Computed values

According to transition-state theory on RPBE//r2SCAN+rVV10, the etch step (*O)3SiF + HF(g) → (*O)2SiF2 + *OH (HF breaking the Si-O back bond) on a-SiO₂ (4.1 F/nm²) (site: Si, initial bonds: F 1.56 Å, O 1.61 Å, O 1.62 Å, O 1.64 Å, bond broken: 1.64 Å, cell area: 1.45 nm²) (remark: r2SCAN+rVV10 missed its lab check on barriers; one patch of a glass that a learned potential made; one site of one small amorphous model; the surface is metastable, as it has a lower form) has a common logarithm of the rate in s⁻¹ per empty site for crossing the barrier from the gas at 1 Torr and 25 °C of -18.3, a common logarithm of the rate in s⁻¹ per empty site for crossing the barrier from the gas at 1 Torr and 250 °C of -9.4 and a common logarithm of the rate in s⁻¹ per empty site for crossing the barrier from the gas at 1 Torr and 600 °C of -4.6.
At the transition-state theory on rev-vdW-DF2//r2SCAN+rVV10 level, the etch step (*N)2(*NH)SiF + HF(g) → (*N)(*NH)SiF2 + *NH (HF breaking the Si-N back bond (to *N)) on a-Si₃N₄ (4.3 F nm⁻², 4.3 NH nm⁻²) (site: Si, initial bonds: F 1.59 Å, N 1.69 Å, N 1.80 Å, N 1.84 Å, bond broken: 1.80 Å, cell area: 1.16 nm²) (remark: r2SCAN+rVV10 missed its lab check on barriers; its edge-sharing tetrahedra may be unusually reactive; one patch of a glass that a learned potential made; one site of one small amorphous model; the surface is metastable, as it has a lower form) shows a common logarithm of the rate in s⁻¹ per empty site for crossing the barrier from the gas at 1 Torr and 25 °C of -9.3, a common logarithm of the rate in s⁻¹ per empty site for crossing the barrier from the gas at 1 Torr and 250 °C of -4.4, a common logarithm of the rate in s⁻¹ per empty site for crossing the barrier from the gas at 1 Torr and 600 °C of -1.8, a log10 of the rate constant in s⁻¹ for reaction from the adsorbed state at 25 °C of -6.9, a log10 of the rate constant in s⁻¹ for reaction from the adsorbed state at 250 °C of 1.1 and a log10 of the rate constant in s⁻¹ for reaction from the adsorbed state at 600 °C of 5.3.
At the transition-state theory on r2SCAN+rVV10 level, the etch step (*Ge)2(*GeH)GeCl + HCl(g) → (*Ge)2GeCl2 + *GeH2 (HCl breaking the Ge-Ge dimer bond) on Ge(100)-(2×1), with one H on each dimer atom (1.28 nm² cell) (remark: this method missed its lab check on barriers) shows a common logarithm of the rate in s⁻¹ per empty site for crossing the barrier from the gas at 1 Torr and 25 °C of -16.9, a common logarithm of the rate in s⁻¹ per empty site for crossing the barrier from the gas at 1 Torr and 250 °C of -8.3, a common logarithm of the rate in s⁻¹ per empty site for crossing the barrier from the gas at 1 Torr and 600 °C of -3.6, a log10 of the rate constant in s⁻¹ for reaction from the adsorbed state at 25 °C of -11.7, a log10 of the rate constant in s⁻¹ for reaction from the adsorbed state at 250 °C of -1.4 and a log10 of the rate constant in s⁻¹ for reaction from the adsorbed state at 600 °C of 4.1.